Calculated properties

PBEsol run on a-SiO₂ with 4.1 surface OH sites per nm², band of the twist of CH2 bonded to C and N (2 modes per cell) at the reacting site after the step O-H* + O-Hf(NEtMe)3* → (O)2Hf(NEtMe)2* + HNEtMe (earlier: Hf(NEtMe)4 binds at O-H and loses NEtMe as HNEtMe), 1.5 nm² supercell (remark: such values missed their lab check in r2SCAN+rVV10; one small patch, and a learned potential made the glass; the product may have lower forms) finished: intensity-weighted centroid of the harmonic frequencies = 1280 cm-1